Task: estimate the rev-vdW-DF2 result for the reaction TiF4* → TiF3* + F* on Al-terminated γ-TiAl(110) precovered with 8.8 H per nm² (1.37 nm² cell).
Answer: Ti-F bond length in the transition state (breaking bond) 3.29 Å, magnitude of the TS imaginary frequency with the slab atoms held fixed 167 1/cm, q<sub>Bader</sub>(ads) at the TS -2.30 e and zero-point energy correction to the forward activation energy -0.04 eV